| Formula | Space group | Functional | Calculated band gap [eV] |
|---|---|---|---|
| Gd3RuO7 | Cmc21 | HSE | 2.32 |
| rhombohedral CePa₂O₇ | R-3m | HSE | 3.14 |